Simulation summary

[rev-vdW-DF2//r2SCAN+rVV10] dried amorphous SiO2, with strained, exposed Si and 1.4 free OH per nm², reaction Si3H8 → SiH2(SiH3)* + SiH3* (opening one of the surface's Si-O bonds), 1.45 nm² cell (remark: r2SCAN+rVV10 missed its lab check on barriers; one patch of a glass that a learned potential made; the slab has a lower form): activation barrier relative to the adsorbed state = 1.06 eV, ΔE_TS (vs. separated reactants) = 0.54 eV
[HSE06 hybrid DFT] Al2 Ti1 in Cmmm, no. 65, cell chosen so that a < b (remark: not checked against measurements): ballistic-limit conductance per cross-sectional area, current crossing the (001) plane = 0.334 ×10¹⁵ S/m², ballistic-limit conductance per cross-sectional area, current crossing the (100) plane = 0.471 ×10¹⁵ S/m², ballistic-limit conductance per cross-sectional area, current crossing the (010) plane = 0.407 ×10¹⁵ S/m², ballistic-limit conductance per cross-sectional area, current crossing the (110) plane = 0.457 ×10¹⁵ S/m², ballistic-limit conductance per cross-sectional area, current crossing the (101) plane = 0.420 ×10¹⁵ S/m², ballistic-limit conductance per cross-sectional area, current crossing the (011) plane = 0.340 ×10¹⁵ S/m²
[r2SCAN+rVV10] Zr in place of Ti at the 180° domain wall on (110) in tetragonal PbTiO3, with a and b clamped to SrTiO3, charge 0, defect at (0.5, 0.5, 0.5) of the non-polar parent's cell, one defect per 91 Å² of wall (remark: not checked against measurements): E_b (wall step through the defect, easier direction) = 0.113 eV, barrier to the wall stepping through the defect in the less favourable direction = 0.113 eV, highest overall energy barrier for domain-wall motion past the defect in the easier direction = 0.428 eV, overall energy barrier for the domain wall to pass the defect, harder direction = 0.428 eV, E_b of the pristine domain wall (same wall area) = 0.339 eV
[r2SCAN+rVV10//rev-vdW-DF2] MoF5(ads) on Si-terminated t-MoSi2(112) (H precoverage = 7.3 nm⁻²), in-plane cell area 1.24 nm² (remark: the same calculation in rev-vdW-DF2 missed its lab check on clean surfaces; the surface itself rearranges; the layer rearranges into a higher form than its reference, and a lower one may exist): ΔE_ads (negative for stable adsorption) = -2.99 eV, adsorption energy penalty vs. the clean surface (positive = weaker binding) = 0.43 eV
[optB88-vdW//rev-vdW-DF2] reaction Co(tmeda)Cl2* → CoCl2* + tmeda* on Si-terminated CoSi2(111), tmeda: tetramethylethylenediamine (remark: this method puts whole depositions too far uphill): surface reaction energy ΔE, each adsorbate in its own cell = -0.90 eV
[ωB97M(2)//PBE0-D3(BJ)] gas-phase reaction ZnCl2(PH3) → ZnCl2 + PH3 (remark: not checked against measurements): bond dissociation enthalpy (BDE) at 298 K = 37.9 kJ/mol
[HSE06-D3//r2SCAN+rVV10] atomic Cl adsorbed on fluorinated MgO(111), with 13.1 bridging F per nm², θ = 1.09 nm⁻² (remark: not checked against measurements): binding energy to the surface (negative if bound) = -0.17 eV, adsorption energy relative to ½ Cl2 = 1.14 eV
[LAK on r2SCAN geometries] amorphous In-Ga oxide (In:Ga = 3:1), O atom (bonded to 2 In and 1 Ga at 1.90 to 2.18 Å), defect-free, quenched sample 2 (remark: such values missed their lab check; a learned potential made the glass): C_Q(¹⁷O) = 4.27 MHz